The Fe_Ga–H_i complex in GaN (charge 0, spin 2, about Cs symmetry, nucleus: Fe with 1 H at 1.87 Å and 3 N at 1.93 to 1.94 Å, part of the defect and with the most spin) was studied in PBEsol on HSE06 geometries (remark: transition-metal guests' couplings missed their lab check; the orbital term is left out, and may be large), where its isotropic ⁵⁷Fe hyperfine coupling constant A_iso equals -13.8 MHz and its anisotropic ⁵⁷Fe hyperfine coupling constant b (A∥ = a + 2b) equals -3.99 MHz. Al_Si in 4H-SiC (4H phase, q = -1, Si lattice site with 4 Si–C distances of 1.89–1.90 Å) was studied in r2SCAN (remark: such values missed their lab check), where its initial-state C 1s core-level binding-energy shift relative to the perfect crystal, averaged over 4 atoms 2.0 Å from the defect center equals -1.08 eV. V_O in alpha-Al2O3 (charge +1, spin 1/2, about C2 symmetry, nucleus: O with 4 Al at 1.83 to 2.02 Å, 3.48 Å from the atom with the most spin, mean of 2 alike) was studied in DD-PBE0 on HSE06 geometries, where its ¹⁷O isotropic hyperfine coupling constant equals -11.6 MHz, its electron–nuclear dipolar coupling constant T for ¹⁷O (A∥ = A_iso + 2T) equals -2.36 MHz, its oxygen-17 quadrupole coupling constant (QCC) equals 2.27 MHz and its local spin population from Voronoi analysis equals 0.023 electrons. Within optB86b-vdW on r2SCAN geometries, dissolved Si in Mo2N (space group I41/amd) (rich limits set by the pure elements or spontaneous vacancies, ignoring other compounds) (remark: not checked against measurements; the host's order may not be its lowest; the perfect host can distort, which makes this less sure; a lower, rearranged form of the interstitial may be missing; a lower, disordered structure isn't counted; this route is in doubt) is found to have a Q_int (equilibrium, Mo-rich, from the most stable site) of 4.70 eV and a Q_int (equilibrium, N-rich, from the most stable site) of 4.95 eV.